PBEsol gives Zn2HfSnO6 (P21/c) an electron effective mass of 0.27 mₑ.

PBEsol predicts that SrAl2S2Se2 (Cccm) has an electron effective mass of 0.25 mₑ.